According to HSE12s, YCuTe2 [C2/m, No. 12] has an electron effective mass m* of 0.54 m0.

According to rSCAN, Ca2AuO2Cl [R-3m, No. 166] (+2% biaxial (0001) strain at constant perpendicular cell length) has an electron effective mass m* of 0.61 m0.

At the HISS level, carbon dioxide (CO2) [Pbcn, No. 60] (at 2 gigapascals) shows an electron effective mass m* of 0.73 m0.

At the OFR2 level, AgNCO [R3m] (on the lattice of NaNCO) shows an electron effective mass m* of 0.62 m0.

According to DFT-PBEsol, RbAlP [C2/m, No. 12] has an electron effective mass m* of 0.42 m0.

According to DFT (LDA), CH7F5N6O2S [P-1, No. 2] (at 2 gigapascals) (remark: doubtful) has an electron effective mass m* of 7.62 m0.

At the GLLB-SC level, ordered In0.75Ga0.25P [Amm2, No. 38] (+2.25% biaxial (001) strain at constant perpendicular cell length) shows an electron effective mass m* of 0.07 m0.

At the r2SCAN+D3(BJ) level, Mo2W2S7Te [P3m1, No. 156] (+0.8% [11-20] uniaxial strain) shows an electron effective mass m* of 0.42 m0.

According to WC, CsIF2 [P63/mmc, No. 194] has an electron effective mass m* of 0.93 m0.

According to DFT-r2SCAN, AsNO [Cc, No. 9] (at the lattice parameters of PNO) has an electron effective mass m* of 0.42 m0.

At the r2SCAN+D3(BJ) level, MgAs4O8 [P-1] (remark: doubtful: it relaxed to a cell whose proportions differ from the given one's by over 8%) shows an electron effective mass m* of 1.04 m0.

According to DFT-r2SCAN, CsRb3Pd2H8 [P-4, No. 81] (at 1 gigapascals) has an electron effective mass m* of 0.99 m0.

According to PBEsol+D3(BJ), phenanthrene (C14H10) (remark: doubtful) has an electron effective mass m* of 3.12 m0.

At the rSCAN level, Pb2AlNbO6 [Fm-3m, No. 225] (at the lattice parameters of Ba2AlNbO6) (remark: doubtful) shows an electron effective mass m* of 0.68 m0.

According to DFT (LDA), SbGaO3 [R3m, No. 160] has an electron effective mass m* of 0.33 m0.

According to DFT-PBEsol, β-tellurium trioxide (-2.4% [0001] uniaxial strain, lateral dimensions fixed) has an electron effective mass m* of 0.48 m0.